DFT results

With DFT (r2SCAN), we obtain for MnAl2Si (space group No. 194) a shear modulus of 86 GPa and a Young's modulus of 211 GPa.
Calculations on Li2Ba4ScOsO6F6 (space group No. 139) with r²SCAN+rVV10 yield a formation energy of -3.32 eV per atom.
With r²SCAN+rVV10, we obtain for GeIr2O7 (space group No. 62) a volume of 11.0 Å³ per atom.
With DFT (r2SCAN), we obtain for Ta4Mo2Fe7 (space group No. 166) a volume of 14.0 Å³ per atom.
Calculations on the (10-10) facet of MAX-phase Cr2GaN with DFT (r2SCAN) yield a surface energy of 1.48 J/m².
With r²SCAN+U, we obtain for Mn7HfO12 (space group No. 205) a formation energy of -2.27 eV per atom.
Calculations on ZnWS4 (space group No. 82) with DD-r²SCANH with spin-orbit coupling yield a calculated band gap of 1.73 eV.
With DFT (r2SCAN), we obtain for Ti3W4B8 (space group No. 44) a density of 10.79 g/cm³, an energy above competing phases of 12 meV/atom, a cohesive energy of 7.13 eV/atom and a states at Fermi level of 0.26 per eV per atom.
Calculations on MnScAlO4 (space group No. 160) with r²SCAN+U yield a largest atomic moment of 3.98 μB, a magnetisation of 0.00 T and a lead of parallel spins over the best other order of -112 meV per magnetic atom.
Measurements on CdTe (F-43m) find a band gap of 1.5 eV (bulk). Calculations on CdTe (space group Pbca) with HSEsol yield a calculated band gap of 1.65 eV.
Calculations on Sr2ZnCoO4 (space group No. 26) with r²SCAN+U yield a formation energy of -2.28 eV per atom.
Calculations on CrRuSbO7 (space group No. 5) with r²SCAN+U+rVV10 yield a formation energy of -1.51 eV per atom.
With r²SCAN+rVV10, we obtain for PdAs2S4 (space group No. 29) a magnetic moment of 0.00 μB per atom.
Calculations on KSrV2O5F (space group No. 123) with DFT (r2SCAN) yield a formation energy of -2.88 eV per atom.
Calculations on InCrMo2O6 (space group No. 146) with r²SCAN+U yield a formation energy of -2.01 eV per atom.
Calculations on Nb2Cu2B (space group Cmcm) with DFT (r2SCAN) yield a formation energy of -0.21 eV per atom.